DFT results

We ran r2SCAN on the Mg_Mo + O_i defect complex in molybdenum (Im-3m, no. 229) (108-site cell, d_pair = 2.20 Å, 4 host neighbors in common, CN(O–Mo) = 5) and found that its change in relaxation volume upon pair formation is -0.2 Å³, its maximum host-atom displacement is 0.37 angstrom, its q_Bader(Mg) is 1.53 e, its shortest magnesium-molybdenum distance is 2.80 angstrom, its off-center displacement of Mg is 0.04 angstrom and its q_Bader(O) is -1.32 e.